Formula & Space group & Case & Functional & Remark & Average DOS within approximately ±0.4 eV of the Fermi level [states/eV per atom] \\
\hline
monoclinic As1 Nb2 O10 Sb1 & Pm, monoclinic & ε_biax = +3.6% in the (001) plane, all other strains zero & BLYP & doubtful & 0.119 \\
FeCo2NiSi8 & P4/mmm & at 4 GPa & GGA-PBEsol & - & 0.369 \\